crystal & space group & system & theory & lowest zone-center optical phonon frequency (negative if imaginary) [cm-1] \\
\hline
Sb2S3 & - & sheet, +0.5% biaxial strain in its plane & GGA-PBEsol & 55.23 \\
tetragonal TaCrC$_{2}$ & P4/mmm & - & PET-OMat-S (machine-learned potential) & 108.8 \\